{"formula": "V15OsB16", "sg": "P-4m2", "xc": "r2SCAN", "density [g/cm³]": 6.50, "energy above competing phases [meV/atom]": 17, "cohesive energy [eV/atom]": 6.40, "states at Fermi level [per eV per atom]": 0.44}
{"formula": "(0001) Hf₂GeTe₂ surface", "sg": "P-3c1", "xc": "r2SCAN+D4", "work function [eV]": 5.11}
{"formula": "NdPdGa", "sg": "Pnma", "xc": "r2SCAN", "remark": "4f moments left out", "magnetic moment [μB per atom]": 0.00}
{"formula": "Zr3Al", "sg": "Pm-3n", "xc": "r2SCAN", "formation energy [eV per atom]": -0.26}